BaMoS4 (I41/a, No. 88) by PET-OMat-S (machine-learned potential) => volume per atom 29.1 A^3/atom